First-principles data

formula  symmetry  system  functional  result
hexagonal GdH3O3  -  +1% (0001) biaxial strain, out-of-plane dimension fixed  DFT (PBE)  largest spin moment on one atom 6.793 μB; energy relative to the unstrained cell 0.347 meV/atom; mean in-plane stress, positive in tension 1.252 GPa
PbGeSiO6  P2  -  DFT (PBE)  hole mass (harmonic mean over directions) 3.128 m_e